According to SevenNet-0 (machine-learned potential), tetragonal HfMn₂Sb₂ [I4/mmm] has an E_form of -0.02 eV per atom.
According to r2SCAN, tetragonal Y₂SiCrO₈ [I4̄] (under 2 GPa) has a photon energy at which the absorption coefficient reaches 10 μm⁻¹ of 2.084 eV, a R at 589 nm of 21.21 %, an index of refraction at 589 nm of 2.601, an optical extinction coefficient at a wavelength of 589 nm of 0.488, an index of refraction at 193 nm of 2.220 and an optical extinction coefficient at a wavelength of 193 nm of 0.526.
At the WC level, CsLiAgF6 [P-31c] (remark: doubtful: it includes the strain energy of another functional's geometry) shows an E_form of -1.79 eV per atom.
At the r2SCAN level, monoclinic NaGaHfTe₄ [Cm] shows an atomic volume of 32.4 Å^3/atom.
At the PBEsol level, A15 Ta₃Sb (remark: doubtful: the average over energy may be far from the value at the Fermi level itself, and can even change the other way) shows a density of states N(E) averaged over approximately E_F ± 0.2 eV of 0.365 states/eV per atom.
According to PBEsol, trigonal Mn₆C [P3̄1m] (remark: without LO-TO splitting) has a top zone-centre optical mode of 762 cm-1.
At the HSE06 level, tetragonal Pb₂KCuS₂F₂ [P4̄m2] (cell parameters taken from Pb₂AgCuS₂F₂) shows a calculated minimum direct energy gap of 2.935 eV.
According to PET-OMat-S (machine-learned potential), rhombohedral AuInSTe [R3m] has a lowest optical-branch frequency at the BZ center (negative for an imaginary mode) of 22.56 cm-1.
At the TM level, orthorhombic Rh₂PbAs [Pmc2₁] shows a density of states N(E) averaged over approximately E_F ± 0.2 eV of 0.309 states/eV per atom.
According to MACE-MPA-0 (machine-learned potential), tetragonal PtNi₂CuCo₄ [P4mm] has an atomic volume of 11.8 Å^3/atom.
At the r2SCAN level, cubic ScAu [Pm3̄m] (remark: without LO-TO splitting) shows a top zone-centre optical mode of 146 cm-1.
According to HSE06, Nb5Ge3 [I4/mcm] (-0.5% biaxial strain in the (100) plane) has an atomic volume of 16.5 Å^3/atom.
At the PBEsol level, orthorhombic Zr₂ScCo₃ [Immm] shows a density of states N(E) averaged over approximately E_F ± 0.2 eV of 0.730 states/eV per atom.
At the MVS level, SnSiSSe3 [P21/m] shows a calculated bandgap of 1.37 eV.
According to HSE06, tetragonal Fe₃B [I4̄2m] ((100) biaxial strain, ε_∥ = -3.6%, ε_⊥ = 0) has a calculated bandgap of 0.00 eV.
According to HSE06, TiMnIrRu [P4/nmm] has a calculated bandgap of 0.00 eV.